Calculated properties

| crystal | space group | system | method | remark | result |
|---|---|---|---|---|---|
| P substituting for Ti at the (011) twin boundary in C54 TiSi2 | - | 0.88 solute atoms per nm², with a the shortest axis and c the longest | PBEsol | not checked against measurements | segregation energy from the same sort of site in bulk TiSi2 (negative if bound) (most stable site) -0.87 eV |
| amorphous SiO2 slab terminated by 4.1 F per nm² | - | reaction F* + HfCp(NMe2)3 → NMe2* + Hf(C5H5)F(NMe2)2 (HfCp(NMe2)3 = (cyclopentadienyl)tris(dimethylamido)hafnium), lateral cell area 1.45 nm², under 10 Pa of gas | transition-state theory on r2SCAN+rVV10 | this method missed its lab check on sticking probabilities; a higher saddle may lie on the way; a lower path may exist; one patch of a glass that a learned potential made; the slab has a lower form | log10 of the reverse rate constant in s⁻¹ (250 °C) 6.5; log10 of the reaction probability per collision (250 °C) -1.2 |
| Cl on O's site in amorphous In-Ga oxide (In:Ga = 1:5) | - | charge +1, as a chloride ion, with Cl bonded to Ga at 2.25 Å, Ga at 2.29 Å | r2SCAN | a learned potential made the glass | highest harmonic wavenumber of the defect's atoms, with the host held 290 cm-1; Bader charge of that Cl -0.55 e |
| amorphous InGaZnO4 (cooled at 3 K/ps) | - | Zn atom (bonded to 4 O; 3.93 Å from the defect) at an O vacancy (charge +2; the missing O was bonded to 3 In; nearest metals In at 2.2 Å, In at 2.3 Å, In at 2.4 Å, Zn at 2.8 Å and Ga at 3.4 Å) | r2SCAN | such values missed their lab check; a learned potential made the glass; includes a lasting rearrangement of the glass | quadrupole coupling C_Q of ⁶⁷Zn 25.5 MHz; field-gradient asymmetry η 0.47 |
| Si(OSiH3)2F–OSiH3 + H2O (aqueous Si–O cleavage assisted by H2SO4, SiO2 cluster model) | - | associative reaction path, 1 M etchant as a preformed complex, 3 added explicit waters | ωB97M-V/SMD//B3LYP-D4 | this method missed its lab check; the change with temperature is unreliable | Gibbs energy barrier at 80 °C (largest rise from the reactants or any minimum reached first) 87.0 kJ/mol; log10 of the Eyring rate per bond in s⁻¹ (80 °C, 1 mol/L of preassociated etchant) 0.0; Gibbs energy barrier at 160 °C (largest rise from the reactants or any minimum reached first) 103.9 kJ/mol; log10 of the Eyring rate per bond in s⁻¹ (160 °C, 1 mol/L of preassociated etchant) 0.4 |
| isolated neutral Ba–Tl diatomic system | - | state: lowest found, energy reference: free atoms | scalar-relativistic r2SCAN | not checked against measurements | interaction energy (0.4 Å apart) 9419.5 eV; interaction energy (0.45 Å apart) 6620.5 eV; interaction energy (0.5 Å apart) 4811.4 eV; interaction energy (0.6 Å apart) 2676.0 eV; interaction energy (0.7 Å apart) 1554.8 eV; interaction energy (0.8 Å apart) 952.2 eV |
| freestanding (100)-oriented HfO2 thin film 7 cation layers thick, cut from the ferroelectric orthorhombic Pca2_1 phase | - | bare slab, polar direction along c | r2SCAN+rVV10 | not checked against measurements | polar displacement in the film's middle as a share of the bulk's (along the bulk's direction) 89 %; polar displacement of the cations relative to the anions in the film's middle (in-plane magnitude) 0.256 Å; polar displacement of the cations relative to the anions in the film's middle (out-of-plane magnitude) 0.000 Å |
| Cu interstitial in a-Nb2O5 | - | average of the lowest-energy sites of the cells | DD-PBE0 on r2SCAN geometries | not checked against measurements; a learned potential made the glass | transition level above valence band (+2/+1) 2.86 eV |
| Si dangling-bond center (•Si≡N3) with its Si replaced by Al near the interface between SiO2 and the underlying Si3N4 | - | 2.0 Å from interface 1 on the amorphous Si3N4 side | HISS | one site in one model; a metastable level in HSE06; the glass itself may hold the carrier; a nearby site is lower; a lower state of another sort isn't counted; the same calculation in HSE06 missed its lab check | transition level above valence band of amorphous Si3N4 (-1/-2) 4.98 eV; transition level above valence band of amorphous Si3N4 (-2/-3) 4.75 eV |
| α-aluminum oxide | - | Li substituting for Al (Li_{Al}), lowest formation energy configuration for each q | HSEsol | not checked against measurements | transition level above valence band (0/-1) 1.30 eV; pressure coefficient of the transition level's height above the valence band (0/-1) 1 meV/GPa; pressure coefficient of the transition level's depth below the conduction band (0/-1) 49 meV/GPa |
| bare Ru(0001) | - | reaction Ru(PhEt)(Et-chd) → Ru(PhEt)* + Et-chd* (Ru(PhEt)(Et-chd) = (1-ethyl-1,4-cyclohexadiene)(ethylbenzene)ruthenium) at a full inhibitor layer of acetylacetone (enol) (bound by Hacac → C5H7O2* + ½ H2; 2.5 per nm²), 1.57 nm² cell, gas at 10 Pa | transition-state theory on rev-vdW-DF2//r2SCAN+rVV10 | not checked against measurements; from a constrained structure, not a true saddle; the final products' energy is unknown; the inhibitors move aside, over an unknown barrier; with estimated vibrations | log10 of the net rate per site in s⁻¹, ignoring competing reactions (150 °C) -37.3; log10 of the net rate per site in s⁻¹, ignoring competing reactions (250 °C) -30.2; log10 of the net rate per site in s⁻¹, ignoring competing reactions (350 °C) -25.4 |
| the gas-phase dissociative electron attachment e⁻ + GeO → Ge + O⁻ | - | - | r2SCAN-D4//ωB97X-D3(BJ) | not checked against measurements; an atom's spin-orbit lowering may be too small | thermochemical threshold energy at 0 K 5.26 eV |
| diamond-cubic germanium | Fd-3m, #227 | substitutional Cr dopant (Cr_{Ge}), charge state -1, 3 unpaired electrons | r2SCAN | - | displacement of Cr from the lattice site 0.09 Å |
| β-Si3N4 | P63/m | As on N's site, charge +1, spin 1/2, on the N site with 3 Si at a mean 1.73 Å, about C3h symmetry, nucleus: N with 3 Si at 1.71 to 1.74 Å, 3.01 Å from the atom with the most spin, mean of 6 alike | HSE06 | this charge is never the stable one | isotropic ¹⁴N hyperfine coupling a 2.16 MHz; axial ¹⁴N hyperfine coupling b (A∥ = a + 2b) 0.76 MHz; quadrupole coupling eQVzz/h of ¹⁴N -2.18 MHz; field-gradient asymmetry η 0.30; net spin on the atom (in its Voronoi cell) 0.013 electrons; net s spin on the atom (in its PAW sphere) 0.001 electrons |
| oxygen vacancy near the a-HfO2/a-In2O3 interface | - | 1.0 Å into the amorphous HfO2 from interface 1, total charge 0, reaction: the O vacancy + H2 → 2 H on its cations | r2SCAN+rVV10 | one path at one site in one model; an end point may not be fully relaxed; may include a change elsewhere in the stack; more than one step, with one saddle converged; not checked against measurements | energy of the transition state relative to the neutral site alone and H2 in the gas 1.10 eV |
| [WO2Cl2(OH)(H2O)]⁻(aq) | - | six-coordinate octahedral, total spin 0 | B3LYP-D4/C-PCM with 12 explicit outer waters | - | mean bond length from W to Cl 2.566 Å; mean bond length from W to oxo 1.738 Å; mean bond length from W to hydroxide 1.908 Å; mean bond length from W to water 2.284 Å; number of hydrogen bonds donated to the outer waters 3; number of hydrogen bonds accepted from the outer waters 5 |
| amorphous phase of In-Ga-Zn-O with 3:1:2 cation stoichiometry | - | O atom (bonded to 3 In and 1 Zn at 2.06 to 2.17 Å), defect-free, melt-quenched sample 6 | r2SCAN | such values missed their lab check; a learned potential made the glass | quadrupole coupling C_Q of ¹⁷O 1.24 MHz; field-gradient asymmetry η 0.85 |
| reaction CCHCHC* → CHCHC* + C* on Mo/Si-terminated tetragonal MoSi2(110) | - | - | RPBE//rev-vdW-DF2 | not checked against measurements | reaction energy (each species adsorbed separately) -0.03 eV |
| B in place of one Nb atom 0.7 Å below the Si-terminated NbSi2(10-12) surface | - | B relaxes off the site | rev-vdW-DF2 | this method missed its lab check on pure metals; metastable, as the impurity lies over 1 eV lower away from the site; reference state: metastable, as the impurity lies lower away from the site | segregation energy (from the like site 4.1 Å deep, negative if this site is favored) -1.56 eV |
| (101) symmetric tilt grain boundary about the [010] axis in θ-CuAl2, with Ta replacing Al | - | 4.34 at/nm² of solute | r2SCAN + Landauer transport | this method missed its lab check on pure metals' clean boundaries; a lower structure of the clean boundary exists; may not be converged | specific resistance added to the clean boundary's 0.75 fΩ m²; specific resistance 1.42 fΩ m²; mean electron reflection probability 58.1 %; Landauer conductance per area 0.4094 ×10¹⁵ S/m² |
| gaseous MoCl4O in the saturated vapor over solid Mo2O2Cl8 | - | molecular crystal, space group P-1, Z = 1 in the primitive cell | r2SCAN-D4//rev-vdW-DF2 | the same calculation in rev-vdW-DF2 missed its lab check on differences between like compounds; melting and decomposition are ignored | mole fraction (at the temperature where the vapor pressure is 1 Torr) 1 |
| a-MoO3 with 4.1 OH/nm² (Mo native oxide model) | - | reaction O-H* + Ru(C6H6)(chd) → O-Ru(C6H6)(chd·H)* (Ru(C6H6)(chd) = (benzene)(1,3-cyclohexadiene)ruthenium), lateral cell area 1.46 nm², under 10 Pa of gas | transition-state theory on r2SCAN+rVV10 | this method missed its lab check on sticking probabilities; a lower path may exist; from a constrained structure, not a true saddle; its electronic state is in doubt; one patch of a glass that a learned potential made; with estimated vibrations | Arrhenius activation energy of the reaction from the adsorbed state (250 °C) 1.60 eV; log10 of the prefactor of the reaction from the adsorbed state in s⁻¹ (250 °C) 12.5; log10 of the rate constant of the reaction from the adsorbed state in s⁻¹ (250 °C) -2.9; log10 of the reverse rate constant in s⁻¹ (250 °C) -1.6; log10 of the forward rate per site in s⁻¹, ignoring the reverse reaction (250 °C) -2.9 |
| gas-phase H2O⁺ formation via e⁻ + LaCl3(OH2) → LaCl3 + H2O⁺ + 2e⁻ | - | - | PBE0-D3(BJ)//ωB97X-D3(BJ) | not checked against measurements | thermochemical threshold energy at 0 K 13.37 eV |
| amorphous phase of In-Ga-Zn-O with 5:1:3 cation stoichiometry | - | O atom (bonded to 3 In; 2.59 Å from the defect) at interstitial H (charge -1; as H on metal; nearest metals In at 1.8 Å, Zn at 1.9 Å, In at 2.7 Å, Zn at 2.8 Å and Zn at 3.6 Å) | HSE06 on r2SCAN geometries | such values missed their lab check; a learned potential made the glass; usually not the lowest form at this charge | quadrupole coupling C_Q of ¹⁷O 5.17 MHz |
| dissociation of adsorbed CH3CNCH3 into adsorbed CH3CNCH2 and H on the Al/Rh-terminated RhAl(110) surface | - | - | RPBE//rev-vdW-DF2 | - | activation barrier from the adsorbed reactant 1.53 eV |
| Mo(110) (clean surface) | - | surface Mo atom (bonded to 10 Mo, and to Cl of the adsorbate; 0.1 Å above the adsorbate-free surface's top heavy atom; one of 4 alike) beside intact adsorbed TaCl5, adsorption density 0.89 nm⁻² | RPBE ΔSCF on r2SCAN+rVV10 geometries | its lab check passed, but had no case like this; at best metastable, as a reacted form is lower | core-level Mo 3d5/2 binding energy (from the Fermi level, calibrated to one measured line) 227.73 eV; core-level Mo 3d5/2 binding-energy shift (relative to the substrate's own line) -0.16 eV |
| bare bixbyite In2O3(111) | - | reaction Hf(NMe2)4 → Hf(NMe2)3* + NMe2* (dissociative adsorption), 1.78 nm² simulation cell | r2SCAN+rVV10 | the saddle covers only a later part of the step | Hf-O distance at the transition state (a bond that the reaction forms) 1.96 Å; N-In distance at the transition state (a bond that the reaction forms) 2.20 Å; Hf-N distance at the transition state (a bond that the reaction breaks) 2.79 Å; lower bound on the transition state's imaginary frequency 20 cm-1 |
| wurtzite Al0.67Sc0.33N doped with Be on 18.8% of cation sites and charge-compensated by vacancies on 6.25% of the N sites | - | fully relaxed, single Al23Sc16Be9N45 SQS | r2SCAN | - | static permittivity perpendicular to c (at fixed strain) 9.78; static permittivity along c (at fixed strain) 15.75 |
| amorphous InZnO_x (In/Zn = 1/2) | - | O atom (neighbours In at 2.11 Å (which has 5 O), In at 2.14 Å (6 O), In at 2.14 Å (6 O), In at 2.27 Å (5 O)), defect-free, melt-quenched sample 2 | r2SCAN | not checked against measurements; a learned potential made the glass | initial-state O 1s binding-energy shift (relative to its element's mean in the defect-free film) 0.14 eV |
| rutile-phase TiO2 containing 1 Sr in place of Ti and 2 F in place of O per 8 formula units | - | most stable arrangement identified, unstressed, Imm2 (No. 44) | r2SCAN+rVV10 | not checked against measurements | theoretical band gap 2.98 eV |
| gaseous (3-dimethylaminopropyl)dimethylindium (InMe2(dmp)) | - | In atom (bonded to 3 C and N), free molecule | r2SCAN+rVV10 | - | shortest bond length In-C 2.18 Å; longest bond length In-C 2.20 Å; bond length In-N 2.41 Å |
| the gas-phase dissociation MoBr2(CO)4 → MoBr(CO)4 + Br | - | - | PBE0-D3(BJ)//ωB97X-D3(BJ) | not checked against measurements | bond dissociation energy at 0 K 2.54 eV |